Simulation summary

α-cristobalite SiO2(101) surface with 4.9 single silanol groups per nm², band of the symmetric C-H stretch of CH2 bonded to C and Zn (one mode per cell) at the reacting site after the step Hf-O-H* + ZnEt2 → Hf-O-ZnEt* + C2H6 (earlier: HfCl4 binds at O-H and loses Cl as HCl, then H2O replaces the grafted group's Cl with OH, releasing HCl (three times)), cell covering 1.6 square nanometres
functional: rev-vdW-DF2
remark: such values missed their lab check in r2SCAN+rVV10; the product may have lower forms
harmonic frequency: 2943 1/cm